Computed values

AlFe<sub>3</sub> [Fm-3m] by PBEsol+DMFT → largest lasting moment of a d shell in the paramagnet 2.209 μB, largest instantaneous moment of a d shell 2.538 μB
V<sub>2</sub>Zr<sub>4</sub>C<sub>3</sub>N<sub>3</sub> [P3m1], substitutional Mn impurity at the vanadium site (Mn<sub>V</sub>) (next to 3 C and 3 N), 1 in 6 by PBEsol+DMFT → largest lasting moment of a d shell in the paramagnet 1.043 μB, largest instantaneous moment of a d shell 2.183 μB
VZnO<sub>3</sub> [P-1] by r²SCAN+rVV10 (remark: doubtful: it includes the strain energy of another functional's geometry) → energy of formation -2.1 eV per atom
ZrCoNiSn [F-43m], (110) surface, 11.0 Å film by r²SCAN → mean distance to the nearest neighbour 2.596 Å, distance between the film's outermost nuclei 9.019 Å, shortest distance between two atoms 2.501 Å
Zn<sub>7</sub>Ir<sub>3</sub>(100) surface [C2/m], 13.3 Å film by GGA-PBEsol → density of states within about 0.2 eV of the Fermi level 0.328 states/eV per atom
ZrS<sub>3</sub> [P2<sub>1</sub>/m], substitutional Fe impurity at the S site (FeS) (site 1 of 3), 4.17% Fe by r²SCAN → net spin moment of the cell 2 μB, largest spin moment on one atom 2.583 μB
TaNb3C5 [Cm] by GGA-PBEsol → volume 12 Å³ per atom
ZnIr<sub>5</sub>Mg<sub>2</sub>B<sub>2</sub> [P4/mbm], neutral antisite B on the Mg sublattice (BMg), 40-atom cell by GGA-PBEsol → density of states within about 0.4 eV of the Fermi level 0.368 states/eV per atom
InNbTi<sub>2</sub>(110) surface [Fm-3m], 4.6 Å film by r²SCAN → density of states within about 0.2 eV of the Fermi level 1.247 states/eV per atom
PdHf<sub>2</sub>H<sub>2</sub> [I4/mmm], neutral H vacancy (VH), 25-atom cell by HSE → density of states within about 0.4 eV of the Fermi level 0.511 states/eV per atom
CoIr<sub>2</sub>Ru(100) surface [I4/mmm], 3.7 Å film by GGA-PBEsol → mean distance to the nearest neighbour 2.460 Å, distance between the film's outermost nuclei 1.792 Å, shortest distance between two atoms 2.459 Å
δ-Al<sub>3</sub>Ni<sub>2</sub> [P-3m1] by PET-OMat-S (machine-learned potential) → volume 14 Å³ per atom
SnPt<sub>4</sub>Ge<sub>3</sub>Se<sub>4</sub> [P1] by r²SCAN → volume 19 Å³ per atom
thortveitite-type In2Ge2O7 [C2/m], Se substituting for Ge, 1 in 8 by r²SCAN (remark: doubtful) → lattice constant a 6.590 Å
LaYCu2Si2 [P-3m1], (11-20) surface, 4.1 Å film by AM05 (remark: doubtful: it includes the strain energy of another functional's geometry) → surface energy 1.5 J/m²
PtMg<sub>4</sub>Si<sub>2</sub>(11-20) surface [R-3m], 11.0 Å film by HSE (remark: doubtful: it includes the strain energy of another functional's geometry) → surface energy 0.9 J/m²
L12 Fe3Ni [Pm-3m] by r²SCAN → lattice constant a 3.597 Å
HgAg<sub>2</sub>GeSeTe<sub>3</sub> [Cm] by HSE → calculated smallest direct gap 0.421 eV
Au3AgSn3 [R-3], Zn substituting for Ag, 1 in 4 by r²SCAN → density of states within about 0.4 eV of the Fermi level 0.348 states/eV per atom
majindeite (Mo<sub>3</sub>Mg<sub>2</sub>O<sub>8</sub>), substitutional Fe impurity at the Mg site (FeMg) (4-fold site), 1 in 4 by r²SCAN (remark: doubtful: this method may have relaxed the cell to another structure than the given one) → substitution energy 3.3 eV
TlCaSbCl<sub>6</sub> [P312] by r²SCAN → lattice constant a 7.054 Å, lattice constant c 6.785 Å
CrMnTiO<sub>6</sub> [P312] by GGA-PBEsol (remark: not the ground state) → energy of formation -2.2 eV per atom
AlTi<sub>7</sub> [Fm-3m], neutral Al vacancy (VAl), 32-atom cell, Al-rich by r²SCAN → defect formation energy 3.7 eV
Pd<sub>2</sub>Ti [I4/mmm], substitutional Ga impurity at the Pd site (GaPd), 1 in 18 by GGA-PBEsol → density of states within about 0.4 eV of the Fermi level 0.591 states/eV per atom
HgCaO<sub>2</sub> [P6<sub>3</sub>/mmc], substitutional Sc impurity at the Ca site (ScCa), 1 in 8 by r²SCAN → lattice constant a 3.531 Å, lattice constant c 12.45 Å, mean distance from the doped site to its 6 nearest neighbours 2.153 Å, change in volume per atom -2.528 %
AuCu<sub>8</sub> [Immm] by r²SCAN → volume 12 Å³ per atom
SnScO<sub>2</sub>(11-20) surface [R-3m], 8.0 Å film by r²SCAN (remark: doubtful) → work function 3.4 eV
AgAuHf [P4/nmm] by r²SCAN → lattice constant a 3.454 Å, lattice constant c 9.399 Å
Y<sub>3</sub>Mg<sub>2</sub>(101) surface [P4/mmm], 10.9 Å film by GGA-PBEsol → density of states within about 0.2 eV of the Fermi level 1.366 states/eV per atom
ordered Sn<sub>0.3125</sub>Si<sub>0.1875</sub>Ge<sub>0.5</sub> [Pm] by optB88-vdW → shear modulus (Hill average) 31.36 GPa, Young's modulus (Hill average) 77.17 GPa, Poisson's ratio (Hill average) 0.231, Vickers hardness (empirical estimate) 4.735 GPa
clinopyroxene FeCaGe<sub>2</sub>O<sub>6</sub>(001) surface, 10.4 Å film by HSE (remark: doubtful: this k-mesh is coarse for a metal) → ionization potential 4.9 eV
Ag<sub>5</sub>F<sub>3</sub>Br<sub>2</sub>(100) surface [C2/m], 10.3 Å film by HSEsol+SOC → calculated smallest direct gap 1.406 eV